First-principles data

[PBEsol] Al2AsSb (P-4m2): direction-averaged hole mass mh (harmonic mean) = 0.184 m_e, Voigt–Reuss–Hill shear modulus = 33.18 GPa, Young's modulus (Voigt–Reuss–Hill average) = 84.39 GPa, elastic stiffness c11 = 112.5 GPa, elastic stiffness c12 = 26.22 GPa
[LAK] AlBNAs (R3m): DOS within ~0.2 eV of EF = 0.141 states/eV per atom
[SCAN] gamma′-Pt3Al: calculated band gap = 0.0 eV
[PBEsol] ZrWMo2N4 (P2/m), -2% biaxial strain parallel to (010): DOS within ~0.2 eV of EF = 0.427 states/eV per atom, energy relative to the unstrained structure = 18.36 meV/atom, average in-plane stress (σxx + σyy)/2 (tensile > 0) = -14.00 GPa
[r2SCAN+rVV10] W2V2S7Se (Pm), on the lattice of W2Mo2S7Se: DOS within ~0.4 eV of EF = 0.421 states/eV per atom
[r²SCAN] NiMn (R-3m) (remark: doubtful): DOS within ~0.2 eV of EF = 1.538 states/eV per atom, average Fermi velocity = 2.945 10⁵ m/s
[PBE] α-LiAlO2, uniaxial ε_[0001] = -1.5%, ε⊥ = 0: calculated lowest direct bandgap = 6.380 eV
[PBEsol] ordered Sr0.5Ba0.5Mg2Sb2 (P2/m): lowest ω_opt(Γ) (< 0 if imaginary) = 64.95 1/cm